{"formula": "SiSn", "sg": "I-4m2, No. 119", "xc": "LDA", "average volume per atom [Å^3/atom]": 21.0}
{"formula": "NaKH2Te2", "sg": "Pm, No. 6", "case": "+2.4% axial strain in the [010] direction", "xc": "HSE06@PBE", "computed band gap [eV]": 2.87}